Simulation summary

r2SCAN run on GeSn₉ (R3m, rhombohedral) finished: lattice constant a = 4.588 Å, lattice constant c = 56.10 Å, density = 5.559 g/cm³, mean distance to the nearest neighbour = 2.784 Å, shortest distance from Ge to its first shell of neighbours = 2.664 Å, longest distance from Ge to its first shell of neighbours = 2.760 Å
r2SCAN run on AgTe₂ (C2/c, monoclinic) finished: energy of formation = -0.01 eV per atom
HSE06 run on Cd6S5Se (R3m) finished: calculated band gap = 1.72 eV
MACE-MPA-0 (machine-learned potential) run on Ni₅Sn (R32, rhombohedral) finished: lowest optical phonon at the zone centre (negative if imaginary) = 95.41 cm⁻¹